Computed values

According to r2SCAN, Fe4 Si2 Zr1 [Pnnm, no. 58] has a bulk modulus of 149 GPa.

According to r2SCAN, the (10-14) surface of HfTiC2 [R-3m] has a surface energy γ of 1.77 J/m².

According to r2SCAN, CsCl-type ZrZn has a volumetric mass density of 7.08 g/cm3, an energy above the convex hull of competing phases of -30 meV per atom, a cohesive energy of 3.89 eV per atom and a DOS at the Fermi level of 0.16 per eV per atom.

At the evGW0 level, O8 Ti1 Zr3 [I4̄2m, no. 121] shows a computed E_gap of 5.89 eV.